First-principles data

Compound  Symmetry  Functional  Remark  Result
c-Hf3N4  -  PBEsol  without LO-TO splitting  highest optical phonon frequency at Γ 686 1/cm
VRuSi  P-62m  PBE  -  cell volume per atom 14 Å^3/atom